Formula & Space group & Case & Theory & Result \\
\hline
PtW & Pmma, #51 & (011) facet & DFT (r2SCAN) & WF 4.9 eV \\
O$_8$Si$_3$Th & C2/m, #12 & - & DFT (r2SCAN) & ρ$_{calc}$ 5.44 g/cm3; formation energy with respect to competing phases 146 meV/atom; E$_{coh}$ 6.73 eV per atom \\
Bi$_2$OSe$_2$ & P4/nmm, #129 & - & optB86b-vdW & theoretical energy gap 0.8 eV \\
Sr2Pt & I4/mcm & - & DFT (r2SCAN) & E$_f$ -0.6 eV per atom \\